DFT results

Calculations on C2H3ClCuN (space group Pnma) with r2SCAN+rVV10 yield a field gradient Vzz (Cu) of -4.62 ×10²¹ V/m², a field gradient's asymmetry (Cu) of 0.27, a quadrupole coupling size (Cu) of 24.6 MHz, a highest NQR line (Cu) of 12.4 MHz, a field gradient Vzz (N) of -4.88 ×10²¹ V/m² and a field gradient's asymmetry (N) of 0.02.
Calculations on As2BaF12 (space group P1) with r2SCAN+rVV10 yield a field gradient Vzz (Ba) of 2.46 ×10²¹ V/m², a field gradient's asymmetry (Ba) of 0.70, a quadrupole coupling size (Ba) of 14.1 MHz and a highest NQR line (Ba) of 7.59 MHz.